First-principles data

DFT-PBEsol predicts that carbon(111) surface (space group #227) (4.1 Å film, hydrogen-capped) has an ionization potential of 3.93 eV.

DFT (LDA) predicts that germanium-I(001) surface (4.3 Å film, hydrogen-capped) has an ionization potential of 5.43 eV.

DFT-PBE predicts that CdHgSTe(112̄0) surface (space group #160) (8.7 Å film) has an ionization potential of 5.32 eV.

PBE+D3 predicts that a free-standing 2D crystal of BiSb₃Te₆ (space group #8) (2 layers) has an ionization potential of 4.66 eV.

SCAN gives In₂GaAs₃(100) surface (space group #119) (8.4 Å film) an ionization potential of 5.05 eV.

PBE+D3(BJ) predicts that a free-standing 2D crystal of HfSSe (space group #156) (1 layer) has an ionization potential of 5.73 eV.

DFT-PBEsol predicts that the (11-20) surface of delafossite AgInO2 (space group R-3m) (4.9 Å film) has an ionization potential of 5.15 eV.

DFT-PBE predicts that a neutral vacancy on the S sublattice (V_S) in a sheet of tungsten disulphide (36-atom cell) has an ionization potential of 5.67 eV.

DFT-PBEsol gives Si₂CGe(100) surface (space group #31) (8.4 Å film) an ionization potential of 4.88 eV.

DFT-r2SCAN gives K2PtCl6-type rubidium hexachlorotellurate(111) surface (6.1 Å film) an ionization potential of 6.28 eV.

r2SCAN+D4 gives a sheet of In2SeS (remark: doubtful) an ionization potential of 6.51 eV.

When SiO2 (amorphous) is measured, the ionisation energy is 9.4 eV. DFT (LDA) predicts that the (001) surface of moganite (SiO2) (space group C2/c) (3.4 Å film) has an ionization potential of 8.93 eV.

DFT-PBE gives a sheet of In6Te3SeS2 (remark: doubtful) an ionization potential of 5.59 eV.

Experimentally, SnO (P4/nmm) has an ionisation energy of 4.65 eV (film, p-type, measured in air, photoelectron spectroscopy in air). rVV10 predicts that a sheet of SnO (space group Pmn21) (3 layers) has an ionization potential of 5.16 eV.

When ZnTe (phase not stated) is measured, the ionisation energy is 5.76 eV (photothreshold). PBE+D4 predicts that zinc telluride(101̄0) surface (space group #186) (5.0 Å film) has an ionization potential of 4.11 eV.

HSE06+D3(BJ) predicts that SrCaO₂(112̄0) surface (space group #187) (8.5 Å film) has an ionization potential of 3.17 eV.

PBE+D3 gives the (001) surface of MgTe (space group Fm-3m) (14.9 Å film) an ionization potential of 4.94 eV.

DFT-PBEsol gives the (11-20) surface of ScCuS2 (space group P3m1) (5.6 Å film) an ionization potential of 4.95 eV.

DFT-PBE predicts that the (010) surface of K2AgTaS4 (space group Fddd) (16.9 Å film) has an ionization potential of 5.05 eV.

DFT-r2SCAN gives copper germanium selenide(010) surface (space group #9) (17.6 Å film) an ionization potential of 4.99 eV.

DFT-PBEsol gives a free-standing 2D crystal of WMoS₃Te (remark: doubtful) an ionization potential of 5.95 eV.

DFT-HSE06 predicts that InGaSb₂(112̄0) surface (space group #156) (8.9 Å film) has an ionization potential of 5.11 eV.

DFT-r2SCAN gives Pb₂SSe(112̄0) surface (space group #166) (8.5 Å film) an ionization potential of 4.81 eV.

DFT-r2SCAN predicts that Ga₅P₂As₃(100) surface (space group #44) (7.9 Å film) has an ionization potential of 5.36 eV.

DFT (LDA) predicts that beta-InGaO₃(100) surface (12.7 Å film) has an ionization potential of 7.06 eV.

BLYP gives LiGaSSe(100) surface (space group #31) (9.7 Å film) an ionization potential of 5.55 eV.

PBEsol+D3(BJ) predicts that a sheet of CdHgBr4 (space group C2/m) (1 layer) has an ionization potential of 7.13 eV.

DFT-r2SCAN gives 2H-silicon carbide(101̄0) surface (5.4 Å film, hydrogen-capped) an ionization potential of 5.25 eV.

DFT-PBEsol gives a slab model of the (0001) surface of silicon nitride (about 7 Å thick, with P for the outermost N) an ionization potential of 5.83 eV.

DFT-r2SCAN predicts that Pb₄SnSe₅(100) surface (space group #139) (8.8 Å film) has an ionization potential of 4.68 eV.

DFT-HSE06 gives zinc-blende boron phosphide(110) surface (space group #216) (4.8 Å film) (remark: doubtful: the step to a band edge, which was taken from another method's bands, may not hold here) an ionization potential of 6.14 eV.

Measurements on AlAs (F-43m) find an ionisation energy of 6 eV. DFT-PBE gives the (110) surface of zinc-blende AlAs (space group F-43m) (4.1 Å film) an ionization potential of 5.63 eV.